{"formula": "gaseous MoCl5(OSiMe3)⁺", "case": "doublet, cation of: pentachloro(trimethylsiloxo)molybdenum", "xc": "ωB97X-D3(BJ)", "remark": "the ion is at best metastable", "shortest Mo-Cl distance (center to ligand) [Å]": 2.184, "longest Mo-Cl distance (center to ligand) [Å]": 2.481, "Mo-O distance [Å]": 1.716, "smallest Cl-Mo-Cl angle [degrees]": 62, "largest Cl-Mo-Cl angle [degrees]": 164, "smallest Cl-Mo-O angle [degrees]": 95}